DFT results

Q: What does SevenNet-0 (machine-learned potential) give for substitutional Cu in 2H-Si (1 in 72)?
A: The substitutional energy is 0.77 eV.

Q: What does r²SCAN give for Lu substituting for Ca in CaTiF6 (space group C2/m) (1 in 4)?
A: The total spin moment per cell is 1 Bohr magnetons and the highest spin magnetic moment among all atomic sites is 0.326 Bohr magnetons.

Task: estimate the PBEsol result for a B atom occupying a Si lattice site (site 1 of 7) in GeSi₅ (space group Pmm2) (1 in 40).
Answer: computed widest DOS gap near the Fermi level E_F 0.259 eV and computed ε(lowest unoccupied) − ε(highest occupied) 0.000 eV

Task: estimate the HSE06 result for the (100) surface of Ca₂Pd₂Bi (space group P4/mbm) (11.6 Å film) (remark: doubtful).
Answer: electronic DOS in a window of about ±0.2 eV centered on the Fermi energy 0.294 states/eV per atom